Calculated properties

cubic MnCo7 (Fm-3m), neutral He at an interstitial site (He_{i}), 32-atom cell by PBEsol => near-Fermi-level density of states (DOS, window half-width ≈ 0.4 eV) 1.390 states/eV per atom, near-EF spin polarization -11.63 %, total spin magnetic moment of the cell 46.9 μB, maximum spin magnetic moment on a single atom 2.042 μB
HfPt2S3Se3, Te atom occupying a S lattice site (Te_{S}) (site 2 of 3) in a sheet, 1 in 9 by r2SCAN+rVV10 => electron affinity 4.6 eV
(010)-oriented monoclinic MgCd3Te4 surface (Cm), 6.9 Å film by HSE06 => theoretical min. direct gap 2.763 eV
cubic Pt2In3Ga (Pn-3m) by r2SCAN => ΔHf -0.6 eV/atom
RaCoN3 (C2/m), (010) surface, 4.5 Å film by r2SCAN => E_vac − E_VBM 2.4 eV
(101)-oriented tetragonal Ta5Mo4Pt surface (P4/mmm), 9.5 Å film by r2SCAN => average nearest-neighbor distance ⟨dNN⟩ 2.650 Å, film thickness measured between the outermost atomic centers 8.509 Å, minimum interatomic distance 2.520 Å
tetragonal AgInS2, Cd atom occupying an Ag lattice site (Cd_{Ag}), 1 in 8 by HSE06 (remark: doubtful: it includes the strain energy of another functional's geometry) => ΔE_sub 0.2 eV
orthorhombic MgTa2Se2S2 (Pnnm) by HSE06 (remark: doubtful: it includes the strain energy of another functional's geometry) => mixing energy relative to MgTa2S4 and MgTa2Se4 in the Pnnm structure 6.061 meV per atom
orthorhombic LaBrI2 (Cmcm), two-dimensional crystal, 1 layer by rMS-RPBEl => electron affinity 3.4 eV
orthorhombic YRhGe (Pnma), neutral Ge on the Rh site (Ge_{Rh}), 24-atom cell by r2SCAN+D3(BJ) => near-Fermi-level density of states (DOS, window half-width ≈ 0.4 eV) 0.504 states/eV per atom
RbCuO (rubidium copper oxide) (I4/mmm), Rb-site K, 1 in every 12 substituted by DD-PBE0 => theoretical largest spacing between adjacent energy levels near the Fermi level 3.765 eV, theoretical highest occupied to lowest unoccupied eigenvalue gap 3.765 eV
trigonal CdTiTeO6 (P312) by OFR2 => electron effective mass m* 0.45 m_0